First-principles data

| formula | system | functional | remark | energy referenced to the polar Pca21 film [meV per formula unit] |
|---|---|---|---|---|
| HfO2 with the monoclinic P21/c structure, Al acceptors on 6.25% of the cation sublattice, O-site vacancies (1.56%) providing charge compensation | clamped to the polar phase's (111) plane at -2% biaxial strain, in its own lowest orientation, one quasi-random Hf30Al2O63 cell | DFT-LDA | not checked against measurements; the polar phase is strongly distorted; the monoclinic phase is strongly distorted | 12.6 |
| Sc-doped antipolar orthorhombic Pbca ZrO2 with 6.25% Sc on the cation sites and 1.56% charge-compensating O vacancies on the O sites | clamped to the polar phase's (111) plane at +2% biaxial strain, in its own lowest orientation, one quasi-random Zr30Sc2O63 cell | r2SCAN meta-GGA | not checked against measurements | 3.0 |
| P42/nmc tetragonal ZrO2, Ca on 3.12% of cation sites, compensating O vacancies on 1.56% of O sites | clamped to the polar phase's (001) plane at -3% biaxial strain, in its own lowest orientation, one quasi-random Zr31CaO63 cell | DFT-LDA | the same calculation in r2SCAN+rVV10 missed its lab check | -40.3 |
| antipolar orthorhombic (Pbca) ZrO2 with Ti on 6.25% of the cation sites | clamped to the polar phase's (001) plane at +3% biaxial strain, in its own lowest orientation, one quasi-random Zr30Ti2O64 cell | GGA-PBEsol | not checked against measurements | -4.4 |
| monoclinic (P21/c) Hf0.5Zr0.5O2 with Ce on 6.25% of the cation sites | clamped to the polar phase's (111) plane at -1% biaxial strain, in its own lowest orientation, one quasi-random Hf15Zr15Ce2O64 cell | GGA-PBEsol | not checked against measurements; the monoclinic phase is strongly distorted | 23.1 |
| Ca-doped antipolar orthorhombic Pbca HfO2 with 3.12% Ca on the cation sites and 1.56% charge-compensating O vacancies on the O sites | clamped to the polar phase's (111) plane at -2% biaxial strain, in its own lowest orientation, one quasi-random Hf31CaO63 cell | HSE06 on r2SCAN+rVV10 geometries | not checked against measurements | -20.6 |
| P42/nmc tetragonal HfO2, Mg on 3.12% of cation sites, compensating O vacancies on 1.56% of O sites | clamped to the polar phase's (111) plane at -1% biaxial strain, in its own lowest orientation, one quasi-random Hf31MgO63 cell | r2SCAN meta-GGA | the same calculation in r2SCAN+rVV10 missed its lab check; the tetragonal cell is distorted, and is tetragonal only on average | 51.4 |
| polar orthorhombic (Pca21) HfO2 with Ce on 6.25% of the cation sites | clamped to the polar phase's (111) plane at -3% biaxial strain, in its own lowest orientation, one quasi-random Hf30Ce2O64 cell | r2SCAN meta-GGA | not checked against measurements | -0.9 |